Calculated properties

Task: estimate the DFT-PBEsol result for BePd<sub>2</sub> (I4/mmm).
Answer: G-modulus 77 GPa and elastic modulus 204 GPa

Q: What does DFT (r2SCAN) give for FeNaK<sub>2</sub>O<sub>3</sub> (Cmme)?
A: The G-modulus is 29 GPa and the elastic modulus is 74 GPa.

Task: estimate the DFT (r2SCAN) result for Ir<sub>3</sub>MoTi<sub>4</sub> (I4/mmm).
Answer: G-modulus 85 GPa and elastic modulus 228 GPa

Q: What does DFT (r2SCAN) give for Na3B5O8S (P21/c)?
A: The G-modulus is 28 GPa and the elastic modulus is 68 GPa.

Task: estimate the r²SCAN+rVV10 result for HgBiSb (P3m1).
Answer: G-modulus 14 GPa and elastic modulus 37 GPa

Q: What does DFT (r2SCAN) give for La17Sn6RuO36 (P1)?
A: The G-modulus is 32 GPa and the elastic modulus is 85 GPa.

Task: estimate the DFT (r2SCAN) result for Nd4Ni3Ga (Pmm2).
Answer: G-modulus 16 GPa and elastic modulus 45 GPa

Task: estimate the r²SCAN+D4 result for tetradymite (Bi<sub>14</sub>Te<sub>13</sub>S<sub>8</sub>) (R-3).
Answer: G-modulus 16 GPa and elastic modulus 41 GPa

Task: estimate the DFT (r2SCAN) result for Ga<sub>2</sub>CuRh (Cmme).
Answer: G-modulus 81 GPa and elastic modulus 209 GPa

Q: What does r²SCAN+D4 give for TiGeTe<sub>4</sub> (P2/m)?
A: The G-modulus is 13 GPa and the elastic modulus is 33 GPa.

Task: estimate the DFT (r2SCAN) result for Ir<sub>2</sub>SrO<sub>6</sub> (P-31m).
Answer: G-modulus 41 GPa and elastic modulus 109 GPa

Task: estimate the DFT (r2SCAN) result for GaCa<sub>2</sub>PN<sub>4</sub> (I-4).
Answer: G-modulus 65 GPa and elastic modulus 168 GPa

Q: What does r²SCAN+rVV10 give for lead tellurite (P4<sub>1</sub>)?
A: The G-modulus is 25 GPa and the elastic modulus is 64 GPa.

Task: estimate the r²SCAN+rVV10 result for TiAg<sub>3</sub>NaSe<sub>4</sub> (P-43m).
Answer: G-modulus 7 GPa and elastic modulus 21 GPa

Q: What does r²SCAN+rVV10 give for Cs3Pd2Hg7 (I4/mmm)?
A: The G-modulus is 7 GPa and the elastic modulus is 19 GPa.

Q: What does r²SCAN+rVV10 give for InBiTe (P2<sub>1</sub>/m)?
A: The G-modulus is 15 GPa and the elastic modulus is 38 GPa.